Within RPBE//rev-vdW-DF2, Cl/Mo3Si(110) (adatom, Si-terminated surface, preadsorbed Br at 7.4 nm⁻²) (A = 1.35 nm²) (remark: the same calculation in rev-vdW-DF2 missed its lab check on clean surfaces) is found to have an adsorption energy, with more negative values meaning stronger binding of -1.68 eV and an adsorption energy relative to that on the clean surface (positive = destabilized) of 1.19 eV.
Within DFT (r2SCAN), an O atom (bonded to 3 Ga; 3.60 Å from the defect) at interstitial H (charge +1; as a hydroxyl; nearest metals Ga at 2.4 Å, Ga at 2.5 Å, Ga at 2.7 Å, Ga at 3.1 Å and Ga at 3.4 Å) in amorphous Ga-Zn oxide (Ga:Zn = 5:1) (remark: not checked against measurements; a learned potential made the glass; includes a lasting rearrangement of the glass; without the cell's charged background, about 0.2 eV higher per unit of positive charge; with the core hole its sign may differ) is found to have an initial-state O 1s binding energy relative to the average for oxygen in the defect-free film of 0.29 eV and an initial-state O 1s core-level shift (CLS) from the same atom's binding energy in the pristine structure of -0.04 eV.
Within r²SCAN+rVV10, a freestanding HfO2 membrane with (010) faces and 5 cation layers, derived from the monoclinic P21/c polymorph (pristine surface) (remark: not checked against measurements; the k-mesh can miss a band edge) is found to have an IP (average of both sides) of 8.22 eV and a mean electron affinity of the two faces of 4.31 eV.
Fe at the Σ5 (210)[001] symmetric tilt grain boundary in fcc Cu (one solute atom per 0.86 nm²) was studied in DFT (r2SCAN) (remark: only its sign was checked against measurements), where its ΔW_sep per solute atom (Rice-Wang), as-cleaved solute site, negative for embrittlement equals 0.22 eV and its areal change in separation energy caused by the solute, with no solute rearrangement to other sites on the fracture surface equals 0.04 J m⁻².
Within optB86b-vdW on r²SCAN geometries, Zr migration by the vacancy mechanism in NbN (P-6m2) (on Nb's site, paired with a vacancy of Nb) (remark: the same calculation in r2SCAN missed its lab check) is found to have an activation energy for diffusion with a frozen-in vacancy concentration of 2.74 eV.
A Mn interstitial in monoclinic ordered Ga0.125Al0.875N (Cm) (alloy with an ordered atomic arrangement) was studied in hybrid DFT (HSE06) (remark: a lower state may be missing; a charge may not be stable; this method missed its lab check on levels), where its ZPL position for hole capture by a center of charge -1 equals 4.94 eV, its reorganisation energy λ for hole capture by a centre of charge -1 equals 1.18 eV, its average vibrational quantum for hole capture by a center of charge -1 equals 56 meV, its S (Huang–Rhys, lower bound) for h⁺ capture at q = -1 equals 21.2, its classical activation energy for non-radiative capture of a hole by the defect with charge -1 equals 3.01 eV and its vertical emission energy for radiative hole capture by the -1 state equals 3.76 eV.
The reaction O-H* + In(acac)3 → O-In(acac)2* + Hacac (first ligand exchange) on hydroxyl-covered β-Ga2O3(010) surface bearing 5.8 terminal and 5.8 bridging OH groups nm⁻² (surface supercell of 1.37 nm²) was studied in HSE06-D3(BJ)//r²SCAN+rVV10 (remark: r2SCAN+rVV10 missed its lab check on barriers; the saddle may be that of another motion), where its overall reaction barrier, maximum energy rise from any state to a subsequent state, including product desorption equals 1.19 eV.
Within r²SCAN ΔSCF on r²SCAN+rVV10 geometries, a C atom (bonded to H and 2 C, and to 2 Mo of the surface; one of 2 alike) of intact adsorbed RuCp2 on bare Mo(110) slab (surface concentration Γ = 0.89 nm⁻²) (remark: not checked against measurements; partly dissociated, with a bond stretched by over 18%) is found to have a work-function-corrected C 1s BE shift (adsorbate-free surface Φ added) relative to C bonded to H, 2 C and Ru in gas-phase Ru(C5H5)2 of -1.34 eV, an initial-state part of the C 1s shift (relative to C bonded to H, 2 C and Ru in gaseous RuCp2, after adding the adsorbate-free surface's work function) of 1.33 eV and a final-state (screening) part of the C 1s shift (relative to C bonded to H, 2 C and Ru in gaseous RuCp2, after adding the adsorbate-free surface's work function) of -2.67 eV.